{"compound": "Na4SnO4", "space_group": "P-1", "method": "HSE06", "calculated direct band gap [eV]": 3.77}
{"compound": "TiCuSiAs", "space_group": "P4/nmm", "method": "r²SCAN+rVV10", "volume per atom [A^3/atom]": 14.4}
{"compound": "CaCu5-type YCu5", "method": "r2SCAN", "calculated density [g cm⁻³]": 7.74, "formation energy with respect to competing phases [meV per atom]": -34, "cohesive energy [eV atom⁻¹]": 4.13, "DOS(EF) [per eV per atom]": 0.47}
{"compound": "Mo3Te6Br", "space_group": "P-62m", "method": "r²SCAN+rVV10", "formation energy from the elements [eV atom⁻¹]": -0.22}
{"compound": "SnP2Se6", "space_group": "P-31c", "method": "DD-RSH-CAM with spin-orbit coupling", "calculated band gap Eg [eV]": 1.27}
{"compound": "NaNi3F12", "space_group": "P-1", "method": "r²SCAN+U", "magnetic moment [Bohr magnetons per atom]": 0.06}
{"compound": "Na2IrO4", "space_group": "Pbam", "method": "r2SCAN", "remark": "the magnetic order is undecided", "magnetic moment [Bohr magnetons per atom]": 0.14}
{"compound": "MnTa2O5F2", "space_group": "C2/c", "method": "r²SCAN+U", "formation energy from the elements [eV atom⁻¹]": -3.11}
{"compound": "NaAlSn2", "space_group": "P212121", "method": "PBE", "magnetic moment [Bohr magnetons per atom]": 0.00}
{"compound": "rhenium(IV) chloride", "space_group": "I4/mmm", "method": "r²SCAN+rVV10", "magnetic moment [Bohr magnetons per atom]": 0.00}
{"compound": "LuRhZn", "space_group": "Pnma", "method": "r2SCAN", "volume per atom [A^3/atom]": 17.8}
{"compound": "MnNb2TeS3", "space_group": "Cc", "method": "r²SCAN+rVV10", "magnetic moment [Bohr magnetons per atom]": 0.00}